DFT results

Within r2SCAN, a random solid solution of (In0.896Al0.104)2O3 (R-3c) is found to have a formation energy of -1.9 eV per atom.

Within r2SCAN+rVV10, a random alloy of Hg0.25Mn0.75Se (F-43m) is found to have a formation energy of -0.7 eV per atom.

Within r2SCAN+U, a random solid solution of Y0.125Ca0.875TiO3 (Pnma) is found to have a formation energy of -3.5 eV per atom.

A random alloy of Si0.373Ge0.627 (Fd-3m) was studied in r2SCAN, where its formation energy equals 0.0 eV per atom.

Within r2SCAN+rVV10, a random solid solution of Sr2.238Ca0.762SnO (Pm-3m) is found to have a formation energy of -1.8 eV per atom.

Within r2SCAN+rVV10, BiPt2Se3 (P-3m1) is found to have a formation energy of -0.4 eV per atom.

A random alloy of La0.75Sr0.25Pd2Ge2 (I4/mmm) was studied in r2SCAN, where its formation energy equals -0.8 eV per atom.

A random solid solution of Hf(O0.979Se0.021)2 (P21/c) was studied in r2SCAN, where its formation energy equals -3.7 eV per atom.